rhombohedral ZnSiN2 (space group No. 160), substitutional O impurity at the N site (next to 3 Si and 1 Zn), 1/14 substitution by PBEsol+D3(BJ) (remark: doubtful) → total spin magnetic moment of the cell 0.196 Bohr magnetons, largest on-site spin moment 0.013 Bohr magnetons
monoclinic ZrPtS2Te2 (space group No. 6), substitutional Br impurity at the Te site (next to 2 Pt and 1 Zr), 1/8 substitution by rev-vdW-DF2 → near-Fermi-level density of states (DOS, window half-width ≈ 0.4 eV) 0.287 states/eV per atom
cubic HgTe(110) (space group No. 216), film thickness 14.1 Å by PBE → EA 4.7 eV [experimental value: HgTe (F-43m): electron affinity = 5.5 eV]
rock-salt TiC (space group Fm-3m), neutral C interstitial, 32-atom cell, Ti-rich by MACE-MPA-0 (machine-learned potential) → formation enthalpy 5.1 eV
SnGe2CSi8 (space group P1) by r²SCAN (remark: doubtful: so small a gap may close between the k-points) → calculated E_gap 0.1 eV
monoclinic ZnSnO3 (space group No. 12) by MACE-MPA-0 (machine-learned potential) → average volume per atom 13 Å3/atom
ordered Sn0.5Ge0.5Te0.25Se0.75, nanosheet by PET-MAD-S 1.6 (machine-learned potential) (remark: doubtful: it relaxed to a cell whose proportions differ from the given one's by over 8%) → E_form -0.2 eV atom⁻¹
TiMoGe2 (space group P-6m2), (010) surface, 9.1 Å film by revPBE → near-Fermi-level density of states (DOS, window half-width ≈ 0.2 eV) 0.867 states/eV per atom
LiNbO3-type LiTaO3(11-20), film thickness 5.2 Å by r2SCAN+rVV10 → EA 2.2 eV
Ga2S3 (space group R-3), (11-20) surface, 12.4 Å film by r2SCAN+rVV10 (remark: doubtful: the cells may differ in a second way, such as a distortion that only some of them made, so their differences needn't come from the stated change) → EA 4.6 eV
tetragonal Zr2CN (space group No. 123) by PET-MAD-S 1.6 (machine-learned potential) → E_form -1.6 eV atom⁻¹
monoclinic ordered MgSe0.4Te0.6 (space group No. 12) by r²SCAN → calculated E_gap 1.4 eV